Simulation summary

At the CAM-B3LYP+SOC level, Cr₂PbSrO₈ (space group No. 119) shows an elastic stiffness coefficient c33 of 177.8 GPa, an elastic stiffness coefficient c44 of 18.68 GPa, a Voigt-Reuss-Hill Poisson ratio ν_VRH of 0.366, a polycrystalline longitudinal sound velocity of 4.386 km/s, a transverse wave speed c_T in a polycrystalline solid of 2.017 km/s and a θ_D from elastic constants of 270.2 K.
According to hybrid DFT (HSE06), CrLiRbO₄ (space group No. 173) has an elastic stiffness coefficient c33 of 63.67 GPa, an elastic stiffness coefficient c44 of 17.58 GPa, a Voigt-Reuss-Hill Poisson ratio ν_VRH of 0.270, a polycrystalline longitudinal sound velocity of 4.135 km/s, a transverse wave speed c_T in a polycrystalline solid of 2.320 km/s and a θ_D from elastic constants of 300.6 K.